{"compound": "bare Si(111), with adatoms and rest atoms (2×2)", "system": "one impact of a neutral 25 eV Ar atom, incident along the normal, on a line that passes 1.28 Å from Si 1.3 Å below the top and 1.35 Å from Si 1.8 Å below the top, slab at 0 K", "method": "r2SCAN molecular dynamics", "remark": "one trajectory, not a mean", "largest depth attained by Ar along the inward normal from the uppermost host atom (negative above it) [Å]": 3.28, "distance of closest approach between the projectile and any Si atom [Å]": 1.75, "highest single-atom silicon recoil energy in the target [eV]": 4.23}
{"compound": "freestanding graphene", "system": "one impact of a neutral 15 eV Ar atom, 0° incidence along the surface normal, b = 1.10 Å and b = 1.11 Å for two top-layer C atoms, Ts = 0 K", "method": "r2SCAN molecular dynamics", "remark": "one trajectory, not a mean", "largest depth attained by Ar along the inward normal from the uppermost host atom (negative above it) [Å]": -1.20, "distance of closest approach between the projectile and any C atom [Å]": 2.00, "highest single-atom carbon recoil energy in the target [eV]": 1.60}